{"compound": "unmodified anatase TiO2(101)", "system": "reaction Ti(Me2amd)* + H(Me2amd)(g) → Ti(Me2amd)2* + H* (on O) (Me2amd = N,N'-dimethylacetamidinate) at a top Ti atom (originally bonded to 5 O), surface area of 1.55 nm² per cell", "method": "ωB97M-V//r²SCAN+rVV10", "remark": "not checked against measurements; a state may be metastable", "reaction energy of the ligand's uptake [eV]": -0.58}
{"compound": "otherwise clean silicon(001)-2×1 with one antimony atom in the nearest like top site not bonded to the site", "system": "reaction H* + H* → H2(g) (recombinative desorption) at neighbouring atoms of two dimers in one row (Si-H and Si-H), A = 2.36 nm² per surface cell", "method": "transition-state theory on r²SCAN+rVV10", "remark": "this method missed its lab check on barriers; a bare dimer is flat rather than buckled in some state", "log10 of the rate constant of crossing the barrier in s⁻¹ (400 °C)": -2.7, "log10 of the rate constant of crossing the barrier in s⁻¹ (600 °C)": 1.2, "log10 of the rate constant of crossing the barrier in s⁻¹ (800 °C)": 3.6, "log10 of the rate constant of crossing the barrier in s⁻¹ (1000 °C)": 5.3}
{"compound": "loss of F⁻ from GeOF2 on gas-phase electron attachment to leave neutral GeOF", "method": "B2GP-PLYP-D3(BJ)//ωB97X-D3(BJ)", "remark": "not checked against measurements", "thermochemical threshold energy at 0 K [eV]": 1.39}
{"compound": "bare, unpassivated NiSi(010) (space group No. 62, Pnma setting, b shortest)", "system": "surface Si atom (bonded to 4 Ni and Si, and to W of the adsorbate; 0.1 Å above the adsorbate-free surface's top heavy atom) beside reacted WF6 (split into F5W (on Si) and F (on Si)), surface coverage 0.89 nm⁻²", "method": "RPBE ΔSCF on r²SCAN+rVV10 geometries", "remark": "its lab check passed, but had no case like this; the thin slab distorts; the surface is metastable, as it has a lower form; other products may be lower", "core-level Si 2p3/2 binding energy (from the Fermi level, calibrated to one measured line) [eV]": 99.03, "core-level Si 2p3/2 binding-energy shift (relative to the substrate's own line) [eV]": -0.65}
{"compound": "Ir(111) surface with a 1/4 ML (2×2) oxygen overlayer in fcc hollow sites", "system": "C atom (bonded to O and 2 C, and to O of the surface) of intact adsorbed hexafluoroacetylacetone (enol), surface coverage 0.98 nm⁻²", "method": "r²SCAN on r²SCAN+rVV10 geometries", "remark": "a bond of the surface opens", "Bader charge of C (ground state) [e]": 1.15, "Bader charge of C (with the core hole, counting its charge) [e]": 0.07, "adsorbate's gain of Bader electrons with the core hole (which overstates the charge transfer)": 1.18}
{"compound": "amorphous Y2Si2O7", "system": "reaction Si-O + H2O → Si-OH + H-O of one molecule with one Si-O bond, lowest found in a search over such bonds", "method": "r²SCAN+rVV10", "remark": "this method missed its lab check on reaction energies; a learned potential made the glass; the search is unsure in glasses with a metal", "reaction energy (from the free gas and the empty glass, negative if favourable) [eV]": -1.07}
{"compound": "tetragonal Re2Al", "space_group": "I4/mmm, No. 139", "system": "off-center N on Al's site", "method": "RPBE", "remark": "not checked against measurements", "formation energy relative to that of N's most stable site (extreme Re-rich limit, where a native defect costs no energy) [eV]": 0.78, "formation energy relative to that of N's most stable site (extreme Al-rich limit, where a native defect costs no energy) [eV]": 2.52, "formation energy relative to that of N's most stable site (chemical potentials midway between their two extremes) [eV]": 1.65}
{"compound": "Re", "space_group": "P63/mmc", "system": "interstitial C at the I2 stacking fault on (0001)", "method": "PBEsol on r²SCAN geometries", "remark": "not checked against measurements", "segregation energy (on the lowest site in the fault, negative if bound) [eV]": -0.004}
{"compound": "p(2×2) asymmetric-dimer reconstruction of clean Ge(100)", "system": "C atom (bonded to 3 H and C) of intact adsorbed EtSH, surface coverage 0.78 nm⁻²", "method": "r²SCAN+rVV10", "bond length C-H [Å]": 1.09, "bond length C-C [Å]": 1.51, "height above the adsorbate-free surface's top heavy atom [Å]": 2.7}
{"compound": "amorphous Ga-Zn-O with Ga:Zn = 1:1", "system": "Ga atom (with a share of the trapped electrons; neighbours O at 1.88, 1.92 and 2.00 Å; nearest metal Ga at 2.41 Å; 2.68 Å from the defect) at interstitial H (charge -1; as a hydroxyl; nearest metals Ga at 2.4 Å, Ga at 2.5 Å, Zn at 2.5 Å, Ga at 2.7 Å and Ga at 2.9 Å)", "method": "r2SCAN", "remark": "a learned potential made the glass; metals trap two of the electrons, and in HSE06 such forms are almost never as stable as charge +1; includes a lasting rearrangement of the glass", "gain of s electrons in the atom's sphere (relative to the same atom without the defect)": 0.08}
{"compound": "a-InGaZnO4 (cooling rate 3 K/ps)", "system": "O atom (bonded to 1 In, 2 Ga and 1 Zn; 3.48 Å from the defect) at interstitial H (charge +1; as a hydroxyl; nearest metals Zn at 2.4 Å, Zn at 2.4 Å, In at 2.5 Å, Ga at 2.6 Å and Ga at 2.9 Å)", "method": "r2SCAN", "remark": "not checked against measurements; a learned potential made the glass; includes a lasting rearrangement of the glass; without the cell's charged background, about 0.2 eV higher per unit of positive charge; with the core hole its sign may differ", "initial-state O 1s binding-energy shift (relative to its element's mean in the defect-free film) [eV]": 0.14, "initial-state O 1s binding-energy shift (relative to the same atom without the defect) [eV]": 0.03}
{"compound": "reactant complex of the gas-phase reaction HfCpCl3 + B(OH)(OSiH3)2 → Hf(OB(OSiH3)2)Cl3 + CpH", "system": "singlet; second reactant: a molecular model of boron's hydroxyl; surface modeled: silica", "method": "ωB97M-V//ωB97X-D3(BJ)", "remark": "not checked against measurements", "enthalpy at 298 K relative to the separated reactants [kJ/mol]": -40.7}
{"compound": "α-quartz SiO2", "space_group": "P3221", "system": "B on Si's site next to C on O's site, charge 0, spin 1/2, about C1 symmetry, nucleus: O with 2 Si at 1.61 to 1.62 Å, 2.79 Å from the atom with the most spin", "method": "HSE06", "isotropic ¹⁷O hyperfine coupling a [MHz]": -5.60, "axial ¹⁷O hyperfine coupling b (A∥ = a + 2b) [MHz]": -2.63, "quadrupole coupling eQVzz/h of ¹⁷O [MHz]": -4.72, "field-gradient asymmetry η": 0.42, "net spin on the atom (in its Voronoi cell) [electrons]": 0.015, "net s spin on the atom (in its PAW sphere) [electrons]": 0.001}
{"compound": "gaseous Ru(CO)2(PH3)⁺", "system": "cation of: dicarbonyl(phosphine)ruthenium", "method": "ωB97M-V//ωB97X-D3(BJ)", "ground-state spin multiplicity": 2}
{"compound": "a-SiO2 on a-InGaZnO4", "system": "In atom (bonded to 4 O at 1.96 to 2.17 Å; 6.1 Å from the defect's centre; 0.3 Å into the amorphous SiO2 from the interface) at an O vacancy with added N (charge +4; spin moment 1 μB; 0.4 Å into the amorphous SiO2 from the interface) in a stack", "method": "HSE06 ΔSCF", "remark": "atoms' shifts narrowly missed their lab check; one small model of the interface; the mean of any spin-split line; includes a wider rearrangement of the stack; atoms move off their sites; the passivant doesn't stay bonded at the defect; includes this model's interface dipole", "core-level In 3d binding-energy shift (relative to the mean line inside the amorphous InGaZnO4 without the defect) [eV]": 1.75}
{"compound": "bare (111) face of copper", "system": "tricarbonyl(trimethylenemethane)ruthenium adsorbed on a full inhibitor layer of benzotriazole (bound by benzotriazole → C6H4N3* + ½ H2; 4.7 per nm²), less one molecule per cell,, A = 1.48 nm² per cell", "method": "rev-vdW-DF2//r²SCAN+rVV10", "remark": "not checked against measurements", "molecular adsorption energy (negative if bound) [eV]": -0.47}
{"compound": "bare C54-TiSi2(001)", "system": "C atom (bonded to O and W; C-O 1.15 Å, C-W 2.01 Å; one of 2 alike) of intact adsorbed W(CO)6, coverage 0.64 per nm²", "method": "r²SCAN+rVV10", "remark": "the thin slab distorts; the surface is metastable, as it has a lower form; at best metastable, as a reacted form is lower", "height above the adsorbate-free surface's top heavy atom [Å]": 3.7}
{"compound": "AlN", "system": "H_i-H_i associate, charge -1, spin 1/2, about C3v symmetry, nucleus: Al with 4 N at 1.87 to 1.90 Å and 1 H at 2.00 Å, 2.0 Å from the atom with the most spin, mean of 3 alike", "method": "PBEsol on HSE06 geometries", "remark": "this charge is never the stable one", "quadrupole coupling eQVzz/h of ²⁷Al [MHz]": -1.06, "net spin on the atom (in its Voronoi cell) [electrons]": 0.005}
{"compound": "hexagonal SiC", "space_group": "P6_3mc, No. 186", "system": "interstitial F at the C core of the basal 90° Shockley partial, 4H polytype, Burgers vector 1/3⟨1-100⟩, line along ⟨11-20⟩, glide plane (0001), core structure: glide set, with the single-period reconstruction, one defect per 12.3 Å of line", "method": "r2SCAN", "remark": "this method missed its lab check in Si; the clean core has a lower form, which was corrected for; the core shifts or is rebuilt, so it depends on the defects' spacing", "binding energy to the dislocation (positive if they attract, Fermi level at mid-gap, charge +2 at the core and -1 in the bulk) [eV]": 2.22, "binding energy to the dislocation (positive if they attract, charge +1) [eV]": 3.77, "binding energy to the dislocation (positive if they attract, charge -1) [eV]": 1.61}
{"compound": "one Al atom on a freestanding ML h-BN membrane with a tetra-vacancy (N site and its three nearest-neighbour sites empty)", "method": "rev-vdW-DF2 on r²SCAN+rVV10 geometries", "remark": "the same calculation in r2SCAN+rVV10 missed its lab check", "binding energy (at its deepest site, against the free atom, positive if bound) [eV]": 7.48, "energy relative to an adatom on the pristine sheet (at its deepest site) [eV]": -7.16}
{"compound": "adsorbate-free, SrO-terminated (001) slab of tetragonal SrTiO3", "system": "etch step Br2(g) → Br (on 1 O and 2 Sr) + Br (on 2 Sr) (Br2 breaking its Br-Br bond), surface area of 1.21 nm² per cell", "method": "ωB97M-V//r²SCAN+rVV10", "remark": "not checked against measurements", "reaction energy (from the separated reactants to the product) [eV]": -1.83}
{"compound": "aqueous-phase reaction between H2O and Ti(OH)3(OSi(OH)3) producing Si(OH)4 and Ti(OH)4", "system": "pure water as a continuum only, non-dissociated solutes at 1 mol/L", "method": "PBE0-D3(BJ)/SMD//B3LYP-D4", "remark": "checked against only a few measurements", "Gibbs energy of reaction at 25 °C [kJ/mol]": 5.1}
{"compound": "amorphous Si3N4, surface groups: 4.3 NH2/nm² + 4.3 NH/nm²", "system": "reaction C3H8Cl2NSi* + H* → C3H9Cl2NSi at a full inhibitor layer of trichloro(propyl)silane (bound by Si(nPr)Cl3 + H* → SiC3H7Cl2* + HCl; 2.6 per nm²), A = 1.16 nm² per cell", "method": "transition-state theory on optB88-vdW//r²SCAN+rVV10", "remark": "r2SCAN+rVV10 missed its lab check on layers' densities and losses; its edge-sharing tetrahedra may be unusually reactive; one patch of a glass that a learned potential made; other bonds change too; the slab has a lower form", "log10 of the reverse rate constant in s⁻¹ (250 °C)": 6.1, "Arrhenius activation energy of desorption of the gaseous product (250 °C) [eV]": 1.07, "log10 of the rate constant of desorption of the gaseous product in s⁻¹ (250 °C)": 7.9}
{"compound": "orthorhombic La2Ru3Ge5", "space_group": "Ibam, No. 72", "system": "r2SCAN cell and atomic positions, with b > a > c", "method": "PBEsol", "mean Fermi velocity [×10⁵ m/s]": 3.21}